Simulation summary

Crystal & Case & Functional & Remark & Adsorption energy (negative if bound) [eV] \\
\hline
Hf(NMe2)4 adsorbed on GaN(0001), with three Cl for every four top Ga atoms & non-dissociative adsorption, θ = 0.95 nm⁻² & rev-vdW-DF2//r²SCAN+rVV10 & not checked against measurements; the gap nearly closes, so it's sensitive to the cell and method; the slab has an unscreened polarization field & -0.68 \\